Computed values

[LAK with a full core hole on r2SCAN geometries] amorphous In-Ga-Zn-O (In:Ga:Zn = 2:3:1), O atom (neighbours Ga at 1.98 Å (which has 5 O), Zn at 2.04 Å (4 O), In at 2.09 Å (5 O), In at 2.21 Å (6 O)), defect-free, quenched sample 8, 1 eV broadening, energy scale calibrated to ZnO's measured peak (remark: such values missed their lab check; a learned potential made the glass): O K-edge absorption threshold (taken at a cross-section of 0.25 Mb) = 531.61 eV, O K-edge XAS intensity-weighted average energy (IWAE, 528–548 eV) = 538.98 eV, O K-edge NEXAFS peak position (1st of 3) = 534.4 eV, E_peak (O K-edge XAS, 2nd of 3 peaks) = 539.0 eV, O K-edge absorption peak energy (3rd of 3 peaks) = 546.2 eV
[LAK with a full core hole on r2SCAN geometries] a-GaZnO (Ga:Zn = 2:1), O atom (neighbours Ga at 1.82 Å (which has 4 O), Ga at 1.91 Å (4 O), Ga at 1.92 Å (4 O); 1.72 Å from the defect) at an O vacancy (charge +2; the missing O was bonded to 2 Ga and 1 Zn; nearest metals Ga at 1.8 Å, Zn at 2.3 Å, Ga at 2.4 Å, Ga at 3.1 Å and Ga at 3.1 Å), 1 eV broadening, energy scale calibrated to ZnO's measured peak (remark: such values missed their lab check; a learned potential made the glass): O K-edge absorption threshold (taken at a cross-section of 0.25 Mb) = 532.76 eV, O K-edge XAS intensity-weighted average energy (IWAE, 528–548 eV) = 538.74 eV, O K-edge NEXAFS peak position (1st of 2) = 534.1 eV, E_peak (O K-edge XAS, 2nd of 2 peaks) = 538.1 eV
[r2SCAN with half a core hole] amorphous InGaZnO4 of low density (4.75 g/cm³), O atom (neighbours Ga at 1.79 Å (which has 4 O), Ga at 1.85 Å (4 O), In at 2.08 Å (6 O)), defect-free, quenched sample 7, 1 eV broadening, energy scale calibrated to ZnO's measured peak (remark: such values missed their lab check; a learned potential made the glass): O K-edge absorption threshold (taken at a cross-section of 0.25 Mb) = 533.03 eV, O K-edge XAS intensity-weighted average energy (IWAE, 528–548 eV) = 539.66 eV, O K-edge NEXAFS peak position (1st of 2) = 539.0 eV, E_peak (O K-edge XAS, 2nd of 2 peaks) = 543.3 eV
[LAK with a full core hole on r2SCAN geometries] amorphous In-Ga-Zn-O (In:Ga:Zn = 1:4:1), O atom (neighbours Ga at 1.84 Å (which has 4 O), Ga at 1.88 Å (4 O), In at 2.15 Å (6 O)), defect-free, quenched sample 8, 1 eV broadening, energy scale calibrated to ZnO's measured peak (remark: such values missed their lab check; a learned potential made the glass): O K-edge absorption threshold (taken at a cross-section of 0.25 Mb) = 532.34 eV, O K-edge XAS intensity-weighted average energy (IWAE, 528–548 eV) = 538.50 eV, O K-edge NEXAFS peak position (1st of 2) = 534.3 eV, E_peak (O K-edge XAS, 2nd of 2 peaks) = 537.9 eV
[LAK with a full core hole on r2SCAN geometries] amorphous In-Ga-Zn oxide (In:Ga:Zn = 1:3:2), O atom (neighbours Ga at 1.82 Å (which has 4 O), Zn at 1.94 Å (5 O), Ga at 1.97 Å (5 O)), defect-free, quenched sample 5, 1 eV broadening, energy scale calibrated to ZnO's measured peak (remark: such values missed their lab check; a learned potential made the glass): O K-edge absorption threshold (taken at a cross-section of 0.25 Mb) = 532.34 eV, O K-edge XAS intensity-weighted average energy (IWAE, 528–548 eV) = 538.77 eV, O K-edge NEXAFS peak position (1st of 3) = 535.0 eV, E_peak (O K-edge XAS, 2nd of 3 peaks) = 539.3 eV, O K-edge absorption peak energy (3rd of 3 peaks) = 544.8 eV
[LAK with a full core hole on r2SCAN geometries] amorphous In-Ga oxide (In:Ga = 1:5), O atom (of a hydroxyl; neighbours Ga at 1.87 Å (which has 4 O), Ga at 1.99 Å (5 O); H at 0.969 Å; 0.97 Å from the defect) at interstitial H (charge +1; as a hydroxyl; nearest metals Ga at 2.4 Å, Ga at 2.5 Å, Ga at 2.6 Å, Ga at 3.0 Å and Ga at 3.4 Å), 1 eV broadening, energy scale calibrated to ZnO's measured peak (remark: such values missed their lab check; a learned potential made the glass): O K-edge absorption threshold (taken at a cross-section of 0.25 Mb) = 534.15 eV, O K-edge XAS intensity-weighted average energy (IWAE, 528–548 eV) = 539.75 eV, O K-edge NEXAFS peak position (1st of 2) = 536.1 eV, E_peak (O K-edge XAS, 2nd of 2 peaks) = 540.7 eV
[r2SCAN with a full core hole] amorphous In-Ga-Zn-O (In:Ga:Zn = 10:1:1), O atom (neighbours Zn at 1.92 Å (which has 4 O), In at 2.06 Å (5 O), In at 2.14 Å (6 O)), defect-free, quenched sample 3, rearranged to a lower form, 1 eV broadening, energy scale calibrated to ZnO's measured peak (remark: such values missed their lab check; a learned potential made the glass): O K-edge absorption threshold (taken at a cross-section of 0.25 Mb) = 531.68 eV, O K-edge XAS intensity-weighted average energy (IWAE, 528–548 eV) = 538.49 eV, O K-edge NEXAFS peak position (1st of 4) = 533.6 eV, E_peak (O K-edge XAS, 2nd of 4 peaks) = 536.5 eV, O K-edge absorption peak energy (3rd of 4 peaks) = 538.2 eV, O K-edge XAS peak position (4th of 4 peaks) = 545.3 eV
[r2SCAN with half a core hole] amorphous In-Zn oxide (In:Zn = 5:1), O atom (neighbours In at 2.07 Å (which has 5 O), In at 2.07 Å (5 O), In at 2.14 Å (5 O)), defect-free, quenched sample 2, 1 eV broadening, energy scale calibrated to ZnO's measured peak (remark: such values missed their lab check; a learned potential made the glass): O K-edge absorption threshold (taken at a cross-section of 0.25 Mb) = 531.31 eV, O K-edge XAS intensity-weighted average energy (IWAE, 528–548 eV) = 538.32 eV, O K-edge NEXAFS peak position (1st of 3) = 533.5 eV, E_peak (O K-edge XAS, 2nd of 3 peaks) = 537.9 eV, O K-edge absorption peak energy (3rd of 3 peaks) = 542.9 eV